First-principles data

ε-TaN (P-62m, hexagonal) by PBEsol -> density of states within about 0.4 eV of the Fermi level 0.106 states/eV per atom
ordered ZrS1.5Se0.5 (P3m1, trigonal), As replacing S (As_S) (site 2 of 3), 1 in 12 by GFN1-xTB (tight binding) (remark: doubtful: it relaxed to a cell whose proportions differ from the given one's by over 8%) -> density of states within about 0.4 eV of the Fermi level 0.554 states/eV per atom
ZrTi2 (P-6m2, hexagonal) by r2SCAN -> density of states within about 0.4 eV of the Fermi level 1.066 states/eV per atom
CuZr (R-3m) by LDA -> density of states within about 0.4 eV of the Fermi level 1.089 states/eV per atom
Hf3ZrC3N (R3m) by PBEsol -> density of states within about 0.4 eV of the Fermi level 0.164 states/eV per atom
ordered Hf0.5Zr0.5C (R-3m, rhombohedral), Mo replacing Zr (Mo_Zr), under +1% of biaxial strain in the (0001) plane ({111} on the underlying cubic axes), 1 in 8 by r2SCAN -> density of states within about 0.4 eV of the Fermi level 0.189 states/eV per atom
ZrWAl6 (C2/m), Sn substituting for Al (next to 8 Al, 2 W and 2 Zr), under +1% of biaxial strain in the (001) plane ({101} on the underlying tetragonal axes), 5.56% Sn by PBEsol -> density of states within about 0.4 eV of the Fermi level 0.301 states/eV per atom
TaMoTeSe3, sheet by PBEsol+SOC (remark: doubtful) -> density of states within about 0.4 eV of the Fermi level 0.526 states/eV per atom
ZrNbSi2 (Pmc2_1, orthorhombic) by WC -> density of states within about 0.4 eV of the Fermi level 0.482 states/eV per atom
MgYTl (P-62m, hexagonal) by SCAN -> density of states within about 0.4 eV of the Fermi level 0.265 states/eV per atom
Bi2FeRuO6 (R3) by r2SCAN -> density of states within about 0.4 eV of the Fermi level 0.502 states/eV per atom, spin polarisation near the Fermi level -9.46 %, largest spin moment on one atom 3.933 μB
Co3NiB2 (Fmm2, orthorhombic) by PBE -> density of states within about 0.4 eV of the Fermi level 1.055 states/eV per atom, spin polarisation near the Fermi level -41.47 %, largest spin moment on one atom 0.799 μB
LaB2C2 (P4/mbm, tetragonal), P replacing C (P_C), 12.5% P by PBE -> density of states within about 0.4 eV of the Fermi level 0.220 states/eV per atom
FePd (R-3m, rhombohedral), Ni replacing Pd (Ni_Pd), 1 in 16 by PBE -> density of states within about 0.4 eV of the Fermi level 0.980 states/eV per atom, spin polarisation near the Fermi level -64.82 %, net spin moment of the cell 50.85 μB, largest spin moment on one atom 2.915 μB
PtNiSi2 (Pmn2_1, orthorhombic), In replacing Si (In_Si) (site 2 of 2), 6.25% In by PBEsol -> density of states within about 0.4 eV of the Fermi level 0.284 states/eV per atom
ordered Ta0.5Nb0.5Co2 (F-43m, cubic), Hf replacing Ta (Hf_Ta), 1 in 4 by PBEsol -> density of states within about 0.4 eV of the Fermi level 1.419 states/eV per atom, spin polarisation near the Fermi level -6.93 %